DFT results

aqueous cleavage of the Si-B bond of SiF3-BH3⁻ (a cluster model of boron-doped silicon) by HF, explicit solvation by 3 further H2O, 1 mol dm⁻³ etchant, by an associative mechanism | ωB97M-V/SMD//B3LYP-D4 (remark: this method missed its lab check) | ΔG of the reactant complex vs. separated reactants (25 °C) 31.8 kJ/mol | ΔG(INT1, adduct) at 25 °C relative to separated reactants 77.7 kJ/mol | free energy of the hydrogen-transfer transition state TS2 with respect to the isolated reactants at 25 °C 120.6 kJ/mol | G(INT2, adduct) − G(separated reactants) at 25 °C -8.5 kJ/mol | ΔG(TS3, Si–B cleavage) vs. separated reactants at 25 °C 18.1 kJ/mol | free energy of the product complex with respect to the isolated reactants at 25 °C -47.4 kJ/mol
Rh(CH₂CHCH₂)(CH₂CHCH)* dissociation to Rh(CH₂CHCH₂)* and CH₂CHCH* on Al–Rh-terminated RhAl(110) with an adlayer of 11.9 Al atoms nm⁻², supercell area of 1.01 nm² | rev-vdW-DF2 (remark: this method missed its lab check on clean surfaces' barriers; DFT didn't follow the whole path) | reaction barrier measured from the adsorbed reactant 0.30 eV | reverse Ea relative to isolated adsorbed products 1.59 eV
CHCCHC adsorbed on the Ir (100) facet | rev-vdW-DF2 | nearest surface Ir distance from adsorbate C 1.97 Å | longest C-C bond length in the adsorbate 1.47 Å | r(C–H) within the adsorbate 1.10 Å
reconstructed hydroxylated tetragonal SrTiO₃(001) with SrO termination, μ2-OH bridging two Sr plus lattice OH, after adsorption of 6.6 HCl/nm², 1.21 nm² supercell | r2SCAN+rVV10 (remark: a rebuilt layer, which a real surface needn't reach) | mean net atomic charge (Bader) before modification, surface Sr that gains 1 added Cl neighbours 1.63 e | post-modification mean Bader charge of surface Sr bound to 1 added Cl 1.64 e | initial mean bond distance to back-bonded O neighbours, intact bonds, for surface Sr that takes up 1 added Cl 2.610 Å | post-modification average Sr–O back-bond distance (unbroken bonds) at surface Sr sites with 1 added Cl 2.671 Å
chlorinated α-Al2O3(0001), with 5.1 terminal Cl and 5.1 bridging OH per nm², reaction O-H* + ZrCl4 → O-ZrCl3* + HCl (first ligand exchange), 1.37 nm² cell | r2SCAN+rVV10 | zero-point vibrational energy (ZPVE) correction to the barrier from the adsorbed state -0.11 eV | zero-point vibrational energy (ZPVE) correction to the transition state energy with respect to the isolated reactants -0.09 eV | change in zero-point energy upon adsorption, before any reaction 0.01 eV | ΔZPE (separated reactants → separated products) -0.14 eV
amorphous 2:3:1 indium-gallium-zinc oxide, Ga atom (bonded to 5 O; 3.31 Å from the defect) at interstitial H (charge +1; as a hydroxyl; nearest metals Ga at 2.3 Å, Ga at 2.5 Å, Ga at 2.5 Å, Ga at 2.9 Å and Zn at 3.0 Å) | r²SCAN (remark: such values missed their lab check; a learned potential made the glass; includes a lasting rearrangement of the glass) | quadrupole interaction constant C_Q of the ⁷¹Ga nucleus -14.5 MHz | EFG asymmetry parameter η 0.69
alpha-quartz silica, B interstitial defect, total magnetic moment 0 μB for q = +1 and 1 μB for q = 0, metastable configuration at q = +1 | r²SCAN (remark: one charge is never the lowest (negative U); such barriers missed their lab check, and real ones can be far lower) | Eb (Marcus), electron capture, q = +1 0.26 eV | classical activation energy for hole capture at charge 0, from the CC diagram 1.50 eV | Marcus-theory energy barrier to hole capture, initial charge 0 0.71 eV
single Mn adatom at a close-packed step of Ni(100) | transition-state theory on RPBE (remark: the same calculation in r2SCAN+rVV10 missed its lab check on barriers) | Γ_hop per path on the terrace at 25 °C 29000 s⁻¹ | Γ_hop per path on the terrace at 100 °C 1.2e+06 s⁻¹ | Γ_hop per path on the terrace at 250 °C 8.3e+07 s⁻¹ | Γ_hop per path on the terrace at 400 °C 8.7e+08 s⁻¹